crystal  theory  remark  result
reaction Mo(CH2CHCH2)Cp(CO)2* → Mo(cyclo[CCHCHCHCH])(CH2CHCH2)(CO)2* + H* on Mo(111)  harmonic transition-state theory on r2SCAN+rVV10//rev-vdW-DF2  the same calculation in rev-vdW-DF2 missed its lab check on barriers  log10(k1/s⁻¹), forward step, T = 200 °C 7.7; log10(k1/s⁻¹), forward step, T = 300 °C 9.0; log10(k1/s⁻¹), forward step, T = 400 °C 9.8; common logarithm of the rate constant of the back reaction in s⁻¹ per site, at 300 °C and unit coverages -2.3; log10 of the reactive sticking coefficient at 300 °C 0.0
MoN(CO)2(ad) → Mo(CO)2(ad) + N(ad) on β-Mo2N(001) (Mo/N-terminated)  harmonic transition-state theory on rev-vdW-DF2  this method missed its lab check on barriers; the barrier may be far too high, as the path may not begin at the reactant's lowest pose  log10(k1/s⁻¹), forward step, T = 200 °C 4.8; log10(k1/s⁻¹), forward step, T = 300 °C 6.3; log10(k1/s⁻¹), forward step, T = 400 °C 7.2